DFT results

When interstitial vanadium in silicon-I (global-minimum configuration found for each charge state) is calculated with r²SCAN, the triply degenerate eigenvalue of the elastic dipole tensor (q = +2, EF = Ev, > 0 for dilatation of the crystal) is 4.6 eV.